Task: estimate the r2SCAN meta-GGA result for a Li dopant on a Hg site in MgHgSe2 in P21/m, #11 (25% Li-doped).
Answer: unit cell dimension a 3.862 Å, length of lattice vector b 6.921 Å, c-axis lattice parameter 7.218 Å, doped-site bond distance d_avg, averaged over the 3 nearest neighbours 2.436 Å and relative variation of the volume per atom -2.506 %

Q: What does DFT (PBEsol) give for a neutral Hf antisite on the Cu site (13-fold site) in Hf5Cu3 in P4/mmm, #123 (supercell size: 32 atoms, chemical potential limit: Hf-rich)?
A: The formation energy E_f is 1.06 eV.

Task: estimate the v2-sregTM result for Ga substituting for In (site 1 of 2) in In4BSb5 in Cm (1 in 12).
Answer: N(E) within ~0.4 eV of EF 0.066 states/eV per atom

Task: estimate the DFT (PBEsol) result for a Cu dopant on a Mg site in MgV2O6 in C2/c, #15 (1-in-4 replacement).
Answer: substitution energy E_sub 5.22 eV

Q: What does r2SCAN+rVV10 give for a 2D sheet of W2SeTe3 in Cm, #8 (1 layer thick)?
A: The E_f is -0.12 eV/atom.

Task: estimate the optPBE-vdW result for a 2D sheet of SiTe in Cmc21, #36 (1 layer thick).
Answer: theoretical band gap 0.32 eV
When bulk SiTe (amorphous) is measured, the optical gap is 1.24 eV (mobility edge to mobility edge transition, pump-probe reflectivity).

Q: What does r2SCAN-L give for ZrTi5C6 in C2/m, #12?
A: The N(E) within ~0.4 eV of EF is 0.153 states/eV per atom.

Task: estimate the rVV10 result for a Se dopant on a S site (site 1 of 8) in TaW2MoS8 in Cm, #8 (1-in-32 replacement) (remark: doubtful: it relaxed to a cell whose proportions differ from the given one's by over 8%).
Answer: substitution energy E_sub 0.58 eV

Q: What does EV93 give for a neutral La vacancy in La2AgCu3As4 in P-4m2, #115 (30-atom simulation cell)?
A: The N(E) within ~0.4 eV of EF is 0.289 states/eV per atom.

Q: What does DFT (PBEsol) give for FePd3Cu in C2/m, #12?
A: The N(E) within ~0.4 eV of EF is 0.829 states/eV per atom, the spin polarization around the Fermi energy is -27.08 % and the maximum local spin moment is 2.965 Bohr magnetons.

Task: estimate the r2SCAN+SOC result for a Re dopant on a Ti site in TiS in P-6m2, #187 (1-in-18 replacement).
Answer: substitution energy E_sub 4.05 eV

Q: What does BEEF-vdW give for a Pb dopant on an Al site (next to 9 Al and 3 Ga) in Ag3Ga2Al6 in R-3m, #166 (1-in-24 replacement) (remark: doubtful)?
A: The N(E) within ~0.4 eV of EF is 0.335 states/eV per atom.